Q: What does r2SCAN+U give for LiTlCuF6 (C2/c)?
A: The nearest neighbours (Cu–F) is 1.89 Å, the nearest neighbours (Li–F) is 1.96 Å and the nearest neighbours (Tl–F) is 2.15 Å.